Computed values

## reaction Ta(CH3C(CH2)(CH3)N)(N(CH3)2)3* → Ta(N(CH3)2)3* + CH3C(CH2)(CH3)N* on Si-terminated TaSi2(10-12)
rev-vdW-DF2 results
remark: the barrier may be far too high, as the path may not begin at the reactant's lowest pose
transition-state Ta–N bond length for the bond being broken: 2.75 Å
modulus of the imaginary harmonic frequency of the transition structure on a rigid slab: 147 cm^-1
Q_ads^TS (Bader, net): -2.10 e
ZPE correction to the forward barrier: -0.03 eV

## reaction Ta(NH3)* → Ta* + NH3* on N-terminated ε-TaN(10-11)
rev-vdW-DF2 results
transition-state Ta–N bond length for the bond being broken: 3.35 Å
modulus of the imaginary harmonic frequency of the transition structure on a rigid slab: 105 cm^-1
Q_ads^TS (Bader, net): 0.74 e
ZPE correction to the forward barrier: -0.01 eV